DFT results

Within r2SCAN, AgFe8 (I4/mmm) (no spin) is found to have a mean density of states in a window of roughly ±0.2 eV centred on EF of 1.442 states/eV per atom and an energy difference E − E(FM start) of 858.7 meV per Fe atom.
fcc molybdenum was studied in PBEsol, where its mean density of states in a window of roughly ±0.2 eV centred on EF equals 1.254 states/eV per atom and its Fermi-surface average of vF equals 5.622 10⁵ m/s.
Ga4Fe2Sc (I4/mmm) (at 6 GPa) was studied in PBEsol, where its mean density of states in a window of roughly ±0.2 eV centred on EF equals 0.598 states/eV per atom, its spin polarisation of the electronic states near the Fermi level equals -4.74 %, its largest atomic spin magnetic moment equals 1.644 μ_B, its MAE per atom (> 0 for easy axis) equals -0.095 meV atom⁻¹, its MCA energy density (+ easy axis, − easy plane) equals -1.125 MJ/m³ and its element-resolved orbital moment for the most magnetic element equals 0.038 μ_B.
Within LAK, 1T''-niobium ditelluride (-1.5% biaxial strain in the (100) plane) is found to have a mean density of states in a window of roughly ±0.2 eV centred on EF of 0.395 states/eV per atom.
Mn2Se3 (P21/m) was studied in LDA, where its mean density of states in a window of roughly ±0.2 eV centred on EF equals 0.807 states/eV per atom, its spin polarisation of the electronic states near the Fermi level equals -9.27 % and its largest atomic spin magnetic moment equals 3.659 μ_B.
Within PBEsol, RuCoLaBaO6 (I-4) is found to have a mean density of states in a window of roughly ±0.2 eV centred on EF of 0.566 states/eV per atom, a spin polarisation of the electronic states near the Fermi level of -37.88 % and a largest atomic spin magnetic moment of 2.628 μ_B.
Mn8N (Fm-3m) was studied in PBEsol (remark: doubtful), where its mean density of states in a window of roughly ±0.2 eV centred on EF equals 0.852 states/eV per atom, its spin polarisation of the electronic states near the Fermi level equals -29.05 %, its isotropic shear modulus μ (Hill approximation) equals 135.6 GPa, its E_VRH equals 340.9 GPa, its elastic modulus C11 equals 349.0 GPa and its elastic modulus C12 equals 176.2 GPa.
Within LDA, Al2PtCo (P21) is found to have a mean density of states in a window of roughly ±0.2 eV centred on EF of 0.752 states/eV per atom and a largest atomic spin magnetic moment of 0.000 μ_B.
vanadium diselenide (R3m) (at 0.5 GPa) was studied in rev-vdW-DF2, where its mean density of states in a window of roughly ±0.2 eV centred on EF equals 0.508 states/eV per atom, its Fermi-surface average of vF equals 2.037 10⁵ m/s, its spin polarisation of the electronic states near the Fermi level equals -42.05 % and its largest atomic spin magnetic moment equals 0.798 μ_B.
Ge2Si (P63/mmc) was studied in r2SCAN, where its mean density of states in a window of roughly ±0.2 eV centred on EF equals 0.406 states/eV per atom.
Within r2SCAN, ScRuCuSn (F-43m) is found to have a mean density of states in a window of roughly ±0.2 eV centred on EF of 0.651 states/eV per atom, a Fermi-surface average of vF of 4.481 10⁵ m/s, an isotropic shear modulus μ (Hill approximation) of 41.22 GPa, an E_VRH of 113.0 GPa, an elastic modulus C11 of 169.8 GPa and an elastic modulus C12 of 132.3 GPa.
Mn2TiS4 (Cm) (+1.6% biaxial strain in the (001) plane) was studied in WC, where its mean density of states in a window of roughly ±0.2 eV centred on EF equals 0.599 states/eV per atom, its spin polarisation of the electronic states near the Fermi level equals 2.40 % and its largest atomic spin magnetic moment equals 4.264 μ_B.
Ir3Nb (P63/mmc) was studied in BEEF-vdW, where its mean density of states in a window of roughly ±0.2 eV centred on EF equals 0.412 states/eV per atom.
Within PBEsol, Ti3Fe4Si (Im-3m) (at 10 GPa) is found to have a mean density of states in a window of roughly ±0.2 eV centred on EF of 0.183 states/eV per atom.
Within PBEsol, Al8Ir (I4/mmm) (at 10 GPa) is found to have a mean density of states in a window of roughly ±0.2 eV centred on EF of 0.413 states/eV per atom.
Within PBEsol, Ni4Pd2FeMn (P4/mmm) is found to have a mean density of states in a window of roughly ±0.2 eV centred on EF of 0.699 states/eV per atom, a spin polarisation of the electronic states near the Fermi level of -39.74 % and a largest atomic spin magnetic moment of 3.422 μ_B.
Within LDA, cesium thallium trichloride (Pm-3m) is found to have a mean density of states in a window of roughly ±0.2 eV centred on EF of 0.194 states/eV per atom.
Ba2PtNiSb2 (P-6m2) was studied in r2SCAN, where its mean density of states in a window of roughly ±0.2 eV centred on EF equals 0.762 states/eV per atom, its spin polarisation of the electronic states near the Fermi level equals -35.44 %, its isotropic shear modulus μ (Hill approximation) equals 25.63 GPa, its E_VRH equals 67.16 GPa, its elastic modulus C11 equals 109.0 GPa and its elastic modulus C12 equals 63.95 GPa.
Within OFR2, TiFe4In (F-43m) (+2.4% biaxial strain in the (111) plane) (remark: doubtful) is found to have a mean density of states in a window of roughly ±0.2 eV centred on EF of 0.625 states/eV per atom, a spin polarisation of the electronic states near the Fermi level of 10.51 % and a largest atomic spin magnetic moment of 1.965 μ_B.
Within PBEsol, PbCd3Te4 (Pm-3m) is found to have a mean density of states in a window of roughly ±0.2 eV centred on EF of 0.267 states/eV per atom, an isotropic shear modulus μ (Hill approximation) of 24.34 GPa, an E_VRH of 63.34 GPa, an elastic modulus C11 of 103.1 GPa, an elastic modulus C12 of 28.18 GPa and an elastic modulus C44 of 18.11 GPa.
Within LDA, In2Se (Fmm2) is found to have a mean density of states in a window of roughly ±0.2 eV centred on EF of 0.336 states/eV per atom and a Fermi-surface average of vF of 7.091 10⁵ m/s.
InAsS2 (R-3m) was studied in r2SCAN, where its mean density of states in a window of roughly ±0.2 eV centred on EF equals 0.192 states/eV per atom and its Fermi-surface average of vF equals 7.927 10⁵ m/s.
Within r2SCAN-L, Pd3TeSSe4 (P3m1) (+1.5% biaxial strain in the (0001) plane) is found to have a mean density of states in a window of roughly ±0.2 eV centred on EF of 0.439 states/eV per atom.
Within r2SCAN, Au5Pd3Nb (Imm2) (remark: doubtful: the average over energy may be far from the value at the Fermi level itself, and can even change the other way) is found to have a mean density of states in a window of roughly ±0.2 eV centred on EF of 0.761 states/eV per atom.
Ag3CoSc4 (P4/mmm) (+1.2% uniaxial strain along [001]) was studied in AM05, where its mean density of states in a window of roughly ±0.2 eV centred on EF equals 0.907 states/eV per atom and its largest atomic spin magnetic moment equals 0.000 μ_B.
Within HSEsol, Zn4Ru2Y3 (C2/m) (+2% biaxial strain in the (001) plane) is found to have a mean density of states in a window of roughly ±0.2 eV centred on EF of 0.437 states/eV per atom, a strain energy of 5.312 meV atom⁻¹ and an average in-plane normal stress (+ tensile, − compressive) of 2.244 GPa.
W3Si2 (P4/mbm) (-1% biaxial strain in the (001) plane) was studied in optB86b-vdW (remark: doubtful), where its mean density of states in a window of roughly ±0.2 eV centred on EF equals 0.501 states/eV per atom.
Zn2MoTi2Zr (Cmmm) was studied in PBEsol, where its mean density of states in a window of roughly ±0.2 eV centred on EF equals 0.859 states/eV per atom.
Within LDA (VWN), VTaCSe2 (P3m1) is found to have a mean density of states in a window of roughly ±0.2 eV centred on EF of 0.233 states/eV per atom.
Within LAK, palladium (Im-3m) is found to have a mean density of states in a window of roughly ±0.2 eV centred on EF of 1.393 states/eV per atom and a Fermi-surface average of vF of 4.272 10⁵ m/s.
Within HSE06, ordered In0.5Ga0.5As (R-3m) (+1.5% biaxial strain in the (11-20) plane) is found to have a mean density of states in a window of roughly ±0.2 eV centred on EF of 0.459 states/eV per atom and a Fermi-surface average of vF of 8.484 10⁵ m/s.
MnK2FCl4 (P4/mmm) was studied in PBEsol, where its mean density of states in a window of roughly ±0.2 eV centred on EF equals 0.263 states/eV per atom, its spin polarisation of the electronic states near the Fermi level equals 100 % and its largest atomic spin magnetic moment equals 3.640 μ_B.